{"compound": "ZrHfCN", "space_group": "P3m1, no. 156", "system": "(1+1) SL", "method": "DFT-PBEsol", "near-Fermi-level density of states (DOS, window half-width ≈ 0.4 eV) [states/eV per atom]": 0.326}
{"compound": "HfN", "space_group": "P63/mmc, no. 194", "method": "DFT (LDA)", "near-Fermi-level density of states (DOS, window half-width ≈ 0.4 eV) [states/eV per atom]": 0.270}